DFT results

La3Lu2Ge3 (P63/mcm) by r2SCAN → ρ 7.48 g/cm^3, energy of cohesion 4.80 eV/atom, total density of states (TDOS) at EF 0.656 per eV per atom